Simulation summary

Compound, Space group, Functional, Remark, Energy relative to the composition-weighted average of In2YAlN4 and In2YScN4 in their P3m1 forms [meV per atom]
In4Y2ScAlN8, P3m1, PET-OMat-S (machine-learned potential), doubtful: the cell and its end members may not have kept one structure, 4.369